At the HISS level, H_i defect in amorphous In-Sn-Zn oxide, cation ratio In:Sn:Zn = 4:1:1 (sample #3, 150 atoms) (remark: a learned potential made the glass; the activation energy is too high, to judge by measurements on In-Ga-Zn oxides) shows an Em (long-range, from the deepest site), q = +1 of 1.75 eV.